Computed values

We ran r2SCAN on Al2MgSe4 spinel and found that its theoretical density is 4.20 g/cc, its energy above the convex hull of competing phases is 51 meV per atom and its E_coh per atom is 3.83 eV atom⁻¹.